Simulation summary

r2SCAN+SOC gives holes in cotunnite-type PbBr2 [Pnma] a S (900 K, doping 1e+18 cm⁻³) of 848 μV/K, a S (900 K, doping 1e+19 cm⁻³) of 649 μV/K, a S (900 K, doping 1e+20 cm⁻³) of 451 μV/K and a S (900 K, doping 1e+21 cm⁻³) of 252 μV/K.